{"formula": "niobium nitride (NbN)", "sg": "No. 189", "xc": "r2SCAN meta-GGA", "DOS near EF (about ±0.4 eV) [states/eV per atom]": 0.141}